Simulation summary

| crystal | case | theory | remark | result |
|---|---|---|---|---|
| H as an interstitial at the interface of Si0.75Ge0.25 on Si(001) | 1.69×10¹⁴ per cm² | HSE06 | the alloy is an ordered stand-in | interface segregation energy E_seg with respect to bulk Si -0.02 eV; E_seg (relative to bulk Si0.75Ge0.25) -0.02 eV; relative solute energy in bulk Si0.75Ge0.25 (solute in bulk Si taken as zero) 0.00 eV |
| In_Si substitutional impurity at the CoSi(001)∥Si(001) interface | impurity sheet density 1.35×10¹⁴ cm⁻² | r²SCAN | the contact is strongly strained; the reference site may not be converged; an idealized interface; this method failed its lab check | interface segregation energy E_seg with respect to bulk Si -1.57 eV; E_seg (relative to bulk CoSi) -3.13 eV; relative solute energy in bulk CoSi (solute in bulk Si taken as zero) 1.56 eV |
| Na interstitial at the abrupt Si(110)/SiO2 interface | impurity sheet density 1.59×10¹⁴ cm⁻² | HSE06 | a lone dopant may differ; an idealized interface; this method failed its lab check | interface segregation energy E_seg with respect to bulk Si -2.46 eV |
| magnesium occupying Ge or Si lattice sites at the interface of Si0.75Ge0.25 on (001)-oriented silicon | impurity sheet density 1.69×10¹⁴ cm⁻² | r²SCAN | the alloy is an ordered stand-in | interface segregation energy E_seg with respect to bulk Si -0.25 eV; E_seg (relative to bulk Si0.75Ge0.25) 0.06 eV; relative solute energy in bulk Si0.75Ge0.25 (solute in bulk Si taken as zero) -0.31 eV |
| CaF2/Si(111) heterojunction with C replacing an interfacial Si atom | impurity sheet density 0.49×10¹⁴ cm⁻² | r²SCAN | an idealized interface; this method failed its lab check | interface segregation energy E_seg with respect to bulk Si -0.05 eV; upward shift of the CaF2 band edges relative to silicon caused by the dopant -0.02 eV |
| Al substituting for Si at the type-A NiSi2(111)/Si(111) interface | impurity sheet density 1.95×10¹⁴ cm⁻² | HSE06 | an idealized interface; the same calculation in r2SCAN failed its lab check | interface segregation energy E_seg with respect to bulk Si -1.75 eV; E_seg (relative to bulk NiSi2) 0.48 eV; relative solute energy in bulk NiSi2 (solute in bulk Si taken as zero) -2.23 eV; n-SBH shift relative to the undoped interface 0.13 eV |
| Zn in place of Ga at the interface of ZrB2(0001) on GaN(0001) | 2.85×10¹⁴ per cm² | r²SCAN | the reference site may not be converged; a lone dopant may differ; an idealized interface; this method failed its lab check on Si and Ge | E_seg (relative to bulk GaN) -1.00 eV |
| Al in place of Si at the interface of PtSi(110) on Si(111) | 1.3×10¹⁴ per cm² | r²SCAN | an idealized interface; this method failed its lab check | interface segregation energy E_seg with respect to bulk Si -1.93 eV; E_seg (relative to bulk PtSi) 0.07 eV; relative solute energy in bulk PtSi (solute in bulk Si taken as zero) -2.00 eV; n-SBH shift relative to the undoped interface 0.06 eV |
| Er3Si5(0001)/Si(111) interface with interstitial F | impurity sheet density 1.3×10¹⁴ cm⁻² | r²SCAN | an idealized interface; this method failed its lab check | interface segregation energy E_seg with respect to bulk Si -3.59 eV; E_seg (relative to bulk Er3Si5) -1.04 eV; relative solute energy in bulk Er3Si5 (solute in bulk Si taken as zero) -2.55 eV; n-SBH shift relative to the undoped interface -0.02 eV |
| Sn segregated on the Si site at the C49-TiSi2(131)/Si(111) contact interface | impurity sheet density 0.65×10¹⁴ cm⁻² | r²SCAN | a nearly equal site gives another shift; an idealized interface; this method failed its lab check | interface segregation energy E_seg with respect to bulk Si -0.35 eV; interface segregation energy relative to bulk C49-TiSi2 -1.06 eV; n-SBH shift relative to the undoped interface -0.09 eV |
| NiSi(212)/Si(001) interface with interstitial F | impurity sheet density 1.69×10¹⁴ cm⁻² | r²SCAN | another sort of site lies lower; the contact is strongly strained; a lone dopant may differ; an idealized interface; this method failed its lab check | interface segregation energy E_seg with respect to bulk Si -1.56 eV; E_seg (relative to bulk NiSi) -3.09 eV; relative solute energy in bulk NiSi (solute in bulk Si taken as zero) 1.53 eV |
| Fe interstitial at the abrupt Si(001)/SiO2 interface | impurity sheet density 1.69×10¹⁴ cm⁻² | r²SCAN | an idealized interface; this method failed its lab check | interface segregation energy E_seg with respect to bulk Si 0.18 eV; upward shift of the SiO2 band edges relative to silicon caused by the dopant -0.07 eV |
| Cl interstitial at the interface between the Si layer and the underlying Si0.75Ge0.25(001) | impurity sheet density 0.83×10¹⁴ cm⁻² | r²SCAN | the alloy is an ordered stand-in | E_seg (relative to bulk Si0.75Ge0.25) -0.04 eV; interface segregation energy E_seg with respect to bulk Si -0.06 eV |
| Ge on (001)-oriented Si0.25Ge0.75 with Tl occupying Ge or Si lattice sites at the interface | impurity sheet density 0.79×10¹⁴ cm⁻² | r²SCAN | the alloy is an ordered stand-in | E_seg (relative to bulk Si0.25Ge0.75) -0.09 eV; interface segregation energy E_seg with respect to bulk Ge 0.03 eV |
| Cd substituting for Al, Ga or In at the In0.5Al0.5P/In0.5Ga0.5P(001) interface | impurity sheet density 0.78×10¹⁴ cm⁻² | r²SCAN | - | E_seg (relative to bulk In0.5Ga0.5P) 0.04 eV; E_seg (relative to bulk In0.5Al0.5P) -0.14 eV |
| Sb in place of N at the interface of Pd(001) on GaN(0001) | 1.42×10¹⁴ per cm² | HSE06 | the reference site may not be converged; a lone dopant may differ; an idealized interface; the same calculation in r2SCAN failed its lab check on Si and Ge | E_seg (relative to bulk GaN) -6.28 eV |
| indium occupying Ge or Si lattice sites at the interface of Si0.5Ge0.5 on (001)-oriented silicon | impurity sheet density 1.69×10¹⁴ cm⁻² | HSE06 | the alloy is an ordered stand-in | interface segregation energy E_seg with respect to bulk Si -0.32 eV; E_seg (relative to bulk Si0.5Ge0.5) 0.06 eV; relative solute energy in bulk Si0.5Ge0.5 (solute in bulk Si taken as zero) -0.38 eV |
| SiO2/Si(001) interface with As substituted for Si, modeled with a dimer | impurity sheet density 1.69×10¹⁴ cm⁻² | r²SCAN | an idealized interface; this method failed its lab check | interface segregation energy E_seg with respect to bulk Si -0.10 eV |
| N substituting for Ge or Si at the C49-TiSi2(010)/Si0.5Ge0.5(001) interface | impurity sheet density 0.81×10¹⁴ cm⁻² | r²SCAN | another sort of site lies lower; an idealized interface; this method failed its lab check | E_seg (relative to bulk Si0.5Ge0.5) -2.48 eV; interface segregation energy relative to bulk C49-TiSi2 -2.23 eV; n-SBH shift relative to the undoped interface 0.02 eV |
| Bi in place of N at the interface of Al0.25Ga0.75N on GaN(0001) | 2.85×10¹⁴ per cm² | r²SCAN | - | E_seg (relative to bulk GaN) -0.02 eV; E_seg (relative to bulk Al0.25Ga0.75N) -0.45 eV; impurity transfer energy from bulk GaN to bulk Al0.25Ga0.75N 0.43 eV |
| TiSi(001)/Si(111) interface with Sn substituted for Si | impurity sheet density 1.95×10¹⁴ cm⁻² | r²SCAN | the contact is strongly strained; an idealized interface; this method failed its lab check | interface segregation energy E_seg with respect to bulk Si -0.48 eV; E_seg (relative to bulk TiSi) -1.06 eV; relative solute energy in bulk TiSi (solute in bulk Si taken as zero) 0.59 eV |
| Sb impurity on the N site at the Pt(001)/GaN(0001) interface | impurity sheet density 1.42×10¹⁴ cm⁻² | r²SCAN | a nearly equal site gives another shift; the reference site may not be converged; a lone dopant may differ; an idealized interface; this method failed its lab check on Si and Ge | E_seg (relative to bulk GaN) -4.28 eV |
| Ti in place of Ni at the interface of NiGe(001) on Ge(001) | 1.03×10¹⁴ per cm² | HSE06 | the contact is strongly strained; an idealized interface; the same calculation in r2SCAN failed its lab check | E_seg (relative to bulk NiGe) -1.32 eV |
| Pt-doped TiN(111)/4H-SiC(0001) interface (Pt on Ti site) | impurity sheet density 0.76×10¹⁴ cm⁻² | r²SCAN | the contact is strongly strained; an idealized interface; this method failed its lab check on Si and Ge | E_seg (relative to bulk TiN) -0.33 eV |